Computed values

## Zr<sub>2</sub>S<sub>3</sub>Se, two-dimensional crystal
GGA-PBEsol results
EA: 5.35 eV

## Hg<sub>5</sub>Se<sub>3</sub>Te<sub>2</sub> in #44, (100) surface plane, 8.9 Å thick layer
optPBE-vdW results
remark: doubtful: the cells may differ in a second way, such as a distortion that only some of them made, so their differences needn't come from the stated change
EA: 4.70 eV

## CoBaO<sub>2</sub> in #152, (10-10) surface plane, 11.5 Å thick layer
HSE results
EA: 1.62 eV

## β-KBH<sub>4</sub>, (001) surface plane, 9.8 Å thick layer
r²SCAN results
EA: 0.52 eV

## Hg3Zn2Te5 in R3m, (11-20) surface, 9.0 Å film
N12 results
EA: 3.82 eV

## ZnBeS<sub>2</sub> in #8, (010) surface plane, 3.6 Å thick layer
HISS results
EA: 2.28 eV

## TiSiC<sub>2</sub> in #156, (11-20) surface plane, 8.1 Å thick layer
HSE results
EA: 2.92 eV

## AlScN<sub>2</sub> in #156, (11-20) surface plane, 8.3 Å thick layer
GGA-PBEsol results
EA: 2.17 eV

## CoCl<sub>3</sub>, neutral antisite Cl on the Co sublattice in a sheet, 32-atom supercell
HSE06+SOC results
EA: 6.50 eV

## double perovskite OsScCa<sub>2</sub>O<sub>6</sub>, (010) surface plane, 11.2 Å thick layer
r2SCAN+D3(BJ)-ATM results
remark: not the ground state
EA: 4.05 eV

## ZrI<sub>2</sub>, S substituting for I (site 1 of 2) in a sheet, 1-in-24 replacement
GGA-PBEsol results
remark: doubtful
EA: 3.74 eV

## PbFCl-type TbOCl, (100) surface plane, 5.8 Å thick layer
N12-SX results
EA: 1.43 eV

## ZnCdMg<sub>2</sub>Te<sub>4</sub> in #160, (11-20) surface plane, 11.2 Å thick layer
HISS results
EA: 3.22 eV

## AlGa<sub>4</sub>N<sub>2</sub>P<sub>3</sub> in #160, (11-20) surface plane, 3.6 Å thick layer
GGA-PBEsol results
EA: 3.51 eV

## Sr2SiO4 in P21/m, (100) surface, 10.4 Å film
r²SCAN results
EA: 1.78 eV

## RbIO2F2 in Pca21, (100) surface, 4.2 Å film
GGA-PBEsol results
EA: 2.73 eV